| crystal | symmetry | case | theory | remark | result |
|---|---|---|---|---|---|
| (110)-oriented Mn5Al8 surface | I-43m | - | DFT-r2SCAN | - | workfunction 4.33 eV |
| CaTiO3 | R-3 | (0001) surface | DFT-r2SCAN | - | E_surf 1.02 J/m^2 |
| TbCd2Sn | P4/mmm | hydrogen interstitial defect | r²SCAN+rVV10 | 4f moments left out | binding energy of an extra hydrogen atom to the host lattice -0.17 eV; effective volume of one added hydrogen atom 2.2 Å^3; difference in total cell magnetic moment (with minus without one interstitial H atom) 0.00 μB |
| ScZn2Ge2 | Cmcm | - | DFT-r2SCAN | - | net magnetization 0.00 Bohr magnetons per atom |
| BiZn8Sc15O32 | R-3m | - | DFT-HSE06 | - | density 4.70 g/cm^3; decomposition energy (negative if stable) 59 meV per atom |
| Sr2O(CN2) | R-3m | - | DFT-HSE06 | - | theoretical electronic band gap 4.90 eV |
| NaGd2CuS4 | Cmcm | - | DFT-r2SCAN | - | K_0 54 GPa |
| HgTi3N2 | P6_3/mmc | - | DFT-PBEsol | - | average volume per atom 12.3 Å³/atom |